Crystal; Symmetry; Case; Method; Remark; Ionization energy [eV]
Sr2ScSbO6; -; (010) film, about 11 Å thick; PBEsol; -; 6.08
(11-20)-oriented ordered In0.5Ga0.5P surface; R-3m; film 9.9 angstroms in thickness; vdW-DF3-opt2; -; 4.98
W4MoS6Te4; Cm; two-dimensional crystal, 1L; HISS+SOC; doubtful; 5.00
CsAuTe; -; (001) film, about 14 Å thick; PBEsol; -; 3.52
(010)-oriented Cs2Sb surface; Pnma; film 9.5 angstroms in thickness; HSE06; doubtful; 1.39
(10-10)-oriented MgZrSb2 surface; P-3m1; film 7.1 angstroms in thickness; r2SCAN+SOC; -; 4.71
Mn2ZrWO8; Cmmm; (010) surface, 3.5 Å film; PBEsol; not the ground state; 7.02
Rb2PBr5; -; (100) film, about 12 Å thick (on the ordered crystal's own axes), with Cl for the outermost Br; HSE06; -; 6.05
SnAt2; P63mc; sheet, 3 layers; rVV10; -; 5.45
Si2GeSn; Ama2; (100) surface, 6.0 Å film, hydrogen-capped; sX-LDA; -; 5.08
LaOAt; -; sulfur substitutional on oxygen (SO) in a sheet, sublattice concentration 1/8; PBEsol; -; 5.86
(110)-oriented gallium tantalate surface; C2/m; film 10.8 angstroms in thickness; PBEsol; -; 7.02